Simulation summary

## boron subphosphide (B6P) (R-3m), (0001) face, 7.9 Å thick layer
DFT (PBE) results
surface energy: 2.81 J/m^2

## WMoN2 (Imm2), (100) surface, 8.6 Å film
optB88-vdW results
remark: doubtful: it includes the strain energy of another functional's geometry
surface energy: 2.18 J/m^2

## ordered InP0.5Sb0.5 (P3m1), (11-20) face, 8.9 Å thick layer
DFT (PBE) results
surface energy: 0.29 J/m^2

## C40 niobium disilicide, (0001) face, 4.4 Å thick layer
DFT (PBE) results
surface energy: 2.11 J/m^2

## chromium metal (Cr) (Im-3m), (001) face, 8.5 Å thick layer
DFT (PBEsol) results
remark: doubtful
surface energy: 4.02 J/m^2
experiment: Cr (bcc, Im-3m): mean surface energy = 2.2 J/m²

## Pb6S3SeTe2 (P2/m), (110) face, 7.6 Å thick layer
DFT (PBE) results
surface energy: 0.27 J/m^2

## zinc-blende InP (F-43m), (110) surface, 16.7 Å film
Vashishta (force field) results
surface energy: 0.60 J/m^2
experiment: surface energy = 0.86 J/m² ((110) face, fracture surface energy)

## L10 NiFe (P4/mmm), (101) surface, 8.2 Å film
EAM (force field) results
surface energy: 1.76 J/m^2

## NbTiSi4 (F222), (110) face, 6.2 Å thick layer
PET-OMAD-S (machine-learned potential) results
surface energy: 2.53 J/m^2

## L12 Pt3Zn (Pm-3m), (111) face, 4.5 Å thick layer
PET-OMat-S (machine-learned potential) results
surface energy: 1.42 J/m^2

## Ti3CN2 (C2/m), (100) surface, 4.5 Å film
PET-OMat-S (machine-learned potential) results
surface energy: 3.29 J/m^2

## ilmenite magnesium metastannate, (11-20) face, 10.6 Å thick layer
SevenNet-0+D3(BJ) (machine-learned potential) results
surface energy: 1.74 J/m^2